According to r2SCAN+rVV10, orthorhombic SnGeO2 [Pnma, No. 62] (remark: doubtful: it includes the strain energy of another functional's geometry) has a formation enthalpy of -1.3 eV per atom. According to r2SCAN, tetragonal Ni5Mg4Ga [P4/m, No. 83] has a formation enthalpy of -0.2 eV per atom. In the lab, Ta2O5 (orthorhombic) shows a formation enthalpy of -2048 kJ/mol. According to PBEsol, Ta2O5 [I4/mmm] has a formation enthalpy of -2.8 eV per atom. In the lab, MgSe (NaCl type (B1), Fm-3m) shows a formation enthalpy of -272 kJ/mol (298 K). At the PBE level, NiAs-type MgSe shows a formation enthalpy of -1.3 eV per atom. At the rev-vdW-DF2 level, a sheet of MoZrSe4 shows a formation enthalpy of -0.8 eV per atom. At the LDA level, orthorhombic ScInTe2H2 [Pmm2, No. 25] shows a formation enthalpy of -0.5 eV per atom. According to LDA, tetragonal VNbC2 [P4/mmm, No. 123] has a formation enthalpy of -0.5 eV per atom. At the LDA level, Mo4SeTe7 [P3m1] shows a formation enthalpy of -0.4 eV per atom. At the PBE+SOC level, trigonal PbGe11 [P3m1, No. 156] (remark: doubtful: it includes the strain energy of another functional's geometry) shows a formation enthalpy of 0.1 eV per atom. According to PBEsol, tetragonal CoNi6Cu [P4/mmm, No. 123] has a formation enthalpy of 0.0 eV per atom. At the PET-OMat-S (machine-learned potential) level, rhombohedral SnSi9 [R3m, No. 160] shows a formation enthalpy of 0.1 eV per atom. According to PET-OMAD-S (machine-learned potential), In4GaAs5 [Imm2] has a formation enthalpy of -0.2 eV per atom. According to PBEsol, trigonal ZrCr2MoN4 [P3m1, No. 156] (ordering with P3m1 symmetry, 6% of pairs unlike) (remark: doubtful: the run may have ended in a false, metastable or unconverged electronic or spin state) has a formation enthalpy of -0.8 eV per atom. According to PBEsol, trigonal SrCd2As2 [P-3m1, No. 164] has a formation enthalpy of -0.6 eV per atom. At the rVV10 level, trigonal GeTi3C3Sn [P3m1, No. 156] shows a formation enthalpy of 0.0 eV per atom. At the WC level, Zr3Si3N8 [P-6] (remark: doubtful: it includes the strain energy of another functional's geometry) shows a formation enthalpy of -1.2 eV per atom.